We ran RPBE//rev-vdW-DF2 on the bond-breaking step RuCl2(CO)3* → RuCl(CO)3* + chlorine adatom on ruthenium (0001) with a preadsorbed CO density of 7.9 nm⁻² (surface cell area 1.02 nm²) (remark: the reactant is unbound in this method, so this means little) and found that its reaction barrier measured from the adsorbed reactant is 0.24 eV.
When the gas-phase silylation Cu(iPr-amd) + SiHCl3 → Cu(SiCl3) + HiPr-amd (HiPr-amd: N,N'-diisopropylacetamidine, iPr-amd: N,N'-diisopropylacetamidinate) is calculated with transition-state theory with Eckart tunneling on PW6B95-D3(BJ)//ωB97X-D3(BJ) (remark: not checked against measurements; overstated, as the saddle lies below the reactants; the pair may be trapped as a complex), the log10 of the high-pressure-limit rate constant (cm³ molecule⁻¹ s⁻¹) at 100 °C is -10.3, the log10 of the high-pressure-limit rate constant (cm³ molecule⁻¹ s⁻¹) at 200 °C is -11.4, the log10 of the high-pressure-limit rate constant (cm³ molecule⁻¹ s⁻¹) at 300 °C is -12.1 and the log10 of the high-pressure-limit rate constant (cm³ molecule⁻¹ s⁻¹) at 400 °C is -12.6.
We ran RPBE ΔSCF on r²SCAN+rVV10 geometries on an F atom (bonded to 3 Pd of the surface; one of 2 alike) of reacted ClF3 (split into Cl (on Pd) and 3 × F (on Pd)) on pristine Pd(111) (surface concentration Γ = 0.95 nm⁻²) (remark: not checked against measurements; other products may be lower) and found that its ΔE_B(F 1s) + Φ(adsorbate-free surface), relative to the average over 3 F bonded to Cl in gaseous ClF3 is -5.98 eV.
When an O atom (bonded to 1 In and 3 Zn; 2.85 Å from the defect) at an O vacancy holding two H (charge 0; as two H on metals; the missing O was bonded to 2 In and 2 Zn; nearest metals Zn at 2.1 Å, Zn at 2.1 Å, In at 2.2 Å, In at 2.8 Å and Zn at 3.2 Å) in amorphous ternary oxide containing indium and zinc in a mole ratio of 1 to 5 is calculated with LAK on r²SCAN geometries (remark: such values missed their lab check; a learned potential made the glass), the nuclear quadrupole coupling constant C_Q of ¹⁷O is -1.98 MHz.
We ran a mean-field microkinetic model on r²SCAN+rVV10//rev-vdW-DF2 (worse than guessing on published processes) on CoSi2 ALD (thermal, substrate: Si-terminated CoSi2(111), pulse 1: Co(acetylacetonate)3, pulse 2: Si2H6) (doses: 10 Pa for 2 s then 100 Pa for 10 s, with 5 s purges, acac: acetylacetonate) (remark: this model missed its lab check; growth from the precursor alone may be false; the model has no sink for the precursor's carbon, so any that stays limits growth; no growth of CoSi2, with solid SiC favoured; that may be false, as this functional puts deposition too far uphill) and found that its net areal density of Co atoms added per cycle at 300 °C is 0.00 atoms/nm² and its net areal density of Si atoms added per cycle at 300 °C is 0.00 atoms/nm².
We ran r²SCAN with semicore states on an In atom (bonded to 5 O at 2.10 to 2.18 Å) in amorphous InGaZnO4 generated with a cooling rate of 3 K/ps (sample 6, generated by quenching, no defect introduced) (remark: such values missed their lab check, which had only other elements; a learned potential made the glass) and found that its ¹¹⁵In NQCC (C_Q) is 354 MHz.
We ran HSE06 hybrid DFT on Fe_i migration in anatase TiO2 (path: the lowest for long-range travel, charge +3) (remark: the supercell may bias an open shell's anisotropy; not checked against measurements) and found that its biaxial strain sensitivity of the activation energy for migration, (001) plane, tension positive is 46 meV/%, its minimum strain derivative of the migration barrier over orientations, uniaxial stress along [100] (tensile strain positive) is -53 meV/% and its largest (most positive) strain coefficient of the migration energy among orientations, under uniaxial tension along [100] is 89 meV/%.
When cation-anion co-doped bulk AlN in the graphite-like hexagonal phase (sheets held planar, Si replacing 8.33% of cations and C replacing 8.33% of anions) (cell and ions relaxed to zero stress, single Al44Si4C4N44 SQS cell) is calculated with r²SCAN+rVV10, the average Bader charge per Al atom is 2.52 e, the average Bader charge per Si atom is 3.09 e, the average Bader charge per N atom is -2.52 e and the average Bader charge per C atom is -3.12 e.